Computed values

Al2B2Co3 (100) surface (No. 65), 5.8 Å film by GGA-PBEsol => average nearest-neighbour interatomic distance 2.091 Å, minimum nearest-neighbour distance 1.750 Å
B-Ta2O5 (C2/c), (001) surface, 8.1 Å film by HSE => average nearest-neighbour interatomic distance 1.837 Å, film thickness measured between the outermost atomic centers 9.181 Å, minimum nearest-neighbour distance 1.727 Å